First-principles data

PBEsol gives L1₁-ordered PtCu (remark: doubtful) a density of states N(E) averaged over approximately EF ± 0.2 eV of 0.417 states/eV per atom. PBE predicts that Hf2InC MAX phase (P63/mmc) (+1.2% uniaxial strain along [1-100]) has a density of states N(E) averaged over approximately EF ± 0.2 eV of 0.248 states/eV per atom, a ΔE vs. the undeformed cell of 2.010 meV/atom and a uniaxial stress σ (positive in tension) of 2.949 GPa.